DFT results

PBEsol ΔSCF on r2SCAN+rVV10 geometries predicts that a surface Hf atom (bonded to 6 O, and to Cl of the adsorbate; 1.6 Å below the adsorbate-free surface's top heavy atom; one of 3 alike) beside intact adsorbed ZrCl4 on OH-terminated m-HfO2(-111) (terminal OH: 2.3 nm⁻², bridging OH: 2.3 nm⁻²) (surface coverage 0.76 nm⁻²) (remark: its lab check passed, but had no case like this; at best metastable, as a reacted form is lower; a bond of the surface opens; less sure for a transition metal in a compound) has an E_B(Hf 4f7/2) − E_B(substrate Hf 4f7/2) of 0.18 eV.